compound, case, functional, remark, "core-level Co 2p3/2 binding energy (from the Fermi level, calibrated to one measured line) [eV]"
bare Co(0001) surface, "surface Co atom (bonded to 9 Co, and to N of the adsorbate; 0.2 Å above the adsorbate-free surface's top heavy atom) beside intact adsorbed N2, 1.19 nm⁻² coverage", r2SCAN ΔSCF on r2SCAN+rVV10 geometries, "its calibration, in a metal, may not carry over; about the mean of a spin-split line", 778.45